HSE06 gives a (010)-oriented AlGaIn₂S₆ surface (space group C2/c) (7.8 Å film) an E_vac − E_CBM of 4.65 eV.
LDA+U gives a freestanding sheet of PuBr₃ (space group Cmcm) (2 layers) an E_vac − E_CBM of 5.23 eV.
HSE12 gives the (100) surface of KNa4I5 (space group Immm) (6.9 Å film) an E_vac − E_CBM of 2.04 eV.
PBEsol gives a (11-20)-oriented SnPbO₃ surface (space group R-3c) (11.6 Å film) an E_vac − E_CBM of 4.53 eV.
HSE06 gives the (110) surface of MgZrN2 (space group I41/amd) (11.0 Å film) an E_vac − E_CBM of 2.49 eV.
r²SCAN gives a (010)-oriented HgBa₂AsSb surface (space group P2₁/m) (9.4 Å film) an E_vac − E_CBM of 2.83 eV.
PBEsol predicts that a film with its surfaces parallel to the (11-20) planes of AuK₂Cs₃As₂ (about 9 Å thick (on the ordered crystal's own axes)) has an E_vac − E_CBM of 2.17 eV.
HSE06 predicts that a (100)-oriented BaBF₅ surface (space group Pmn2₁) (5.0 Å film) has an E_vac − E_CBM of 1.54 eV.
r²SCAN+D3(BJ)-ATM+SOC gives a (001)-oriented GaLa₂N₃ surface (space group C2/c) (5.9 Å film) an E_vac − E_CBM of 2.11 eV.
HSE06 gives the (11-20) surface of TlBr (space group P63/mmc) (11.2 Å film) an E_vac − E_CBM of 2.65 eV.
HSE06+D3(BJ) predicts that a freestanding sheet of PtHfS₄ (space group C2/m) (2 layers) has an E_vac − E_CBM of 4.69 eV.
PBEsol+D3(BJ) gives a (110)-oriented AlGaInP₃ surface (space group Cmc2₁) (3.9 Å film) an E_vac − E_CBM of 3.37 eV.